Ge3 O12 Pb3 W1 (R3, No. 146) ((0001) biaxial strain, ε$_{∥}$ = +2%, ε$_{⊥}$ = 0) was studied in PBEsol, where its mean distance to the nearest neighbour equals 1.861 Å, its shortest distance from Pb to its first shell of neighbours equals 2.376 Å and its longest distance from Pb to its first shell of neighbours equals 2.446 Å.
ordered Zr$_{0.5}$Ti$_{0.5}$O$_{2}$ (Pmn2$_{1}$, No. 31) was studied in r2SCAN, where its volume equals 18.9 Å³/atom.
nickel germanide (Ni$_{2}$Ge) (P6$_{3}$/mmc, No. 194) (at a pressure of 10 GPa) was studied in PBEsol, where its volume equals 10.9 Å³/atom.
Cd2 S3 Se1 Zn2 (P3m1, No. 156) was studied in PET-OMAD-S (machine-learned potential), where its bulk modulus equals 63 GPa.